Calculated properties

amorphous SiBCN with 8 at.% H (Si₂₈B₂₄N₅₄C₈H₁₀ model), reaction B-N + NH3 → B-NH2 + H-N of one molecule with one B-N bond, at one 1.45 Å bond picked as typical, with the attacked B bonded to 2 N and 1 C, and the leaving N to 1 B and 2 Si at angles of 104° and 116° to the bond, before the molecule comes by r2SCAN+rVV10 (remark: the glass is a bond-switching model) -> net charge on the attacked B by Bader partitioning 2.12 e, AIM charge on the departing nitrogen atom -2.31 e